| Formula | System | Theory | Remark | Result |
|---|---|---|---|---|
| Ru(CO)4* → Ru(CO)3* + CO* on H-precovered, Al-terminated RuAl(100) (13.0 H/nm²) | cell cross-section 1.07 nm^2 | rev-vdW-DF2 | the saddle has no imaginary mode on a rigid slab; the layer rearranges into a higher form than its reference, and a lower one may exist | Ru-C distance in the transition state (breaking bond) 2.87 Å; net Bader charge on the adsorbate in the transition state -2.56 e; zero-point correction to the forward barrier -0.02 eV |
| reaction Ru(CH2CHCHCH2)(PhEt)* → Ru(CH2CHCHCH2)* + PhEt* on Ru(0001) precovered with 7.5 O per nm² | 1.59 nm² cell, PhEt: ethylbenzene | rev-vdW-DF2 | the saddle is mainly another motion than the bond's breaking | Ru-C distance in the transition state (breaking bond) 2.35 Å; magnitude of the transition state's imaginary frequency (rigid slab) 193 cm-1; net Bader charge on the adsorbate in the transition state 0.22 e; zero-point correction to the forward barrier -0.04 eV |
| reaction Ru(CO)4* → Ru(CO)3* + CO* on Ru/Si-terminated CsCl-type RuSi(110) precovered with 5.1 Cl per nm² | cell cross-section 0.97 nm^2 | rev-vdW-DF2 | the barrier may be too high, as the path starts above the reactants' lowest state; the saddle has no imaginary mode on a rigid slab; the layer rearranges into a higher form than its reference, and a lower one may exist | Ru-C distance in the transition state (breaking bond) 2.38 Å; net Bader charge on the adsorbate in the transition state -0.48 e; zero-point correction to the forward barrier -0.01 eV |